Q: What does r²SCAN+rVV10 give for a substitutional N impurity at the P site (site 1 of 8) in monoclinic Al₃Ga₅P₈ [Pm, No. 6] (1 in 16)?
A: The calculated max. energy gap near EF is 0.768 eV and the calculated occupied-unoccupied gap is 0.768 eV.

Q: What does DD-RSH-CAM give for pseudowollastonite-type strontium metasilicate?
A: The calculated max. energy gap near EF is 8.988 eV and the calculated occupied-unoccupied gap is 8.988 eV.

Q: What does DFT (PBEsol) give for neutral interstitial Cu in triclinic AgTiF₆ [P-1, No. 2] (32-atom cell)?
A: The calculated max. energy gap near EF is 2.183 eV and the calculated occupied-unoccupied gap is 0.000 eV.

Task: estimate the B1WC result for a neutral vacant S site (site 3 of 3) in trigonal Zn₆S₃Se₂Te [P3m1, No. 156] (36-atom cell).
Answer: calculated max. energy gap near EF 1.181 eV and calculated occupied-unoccupied gap 1.181 eV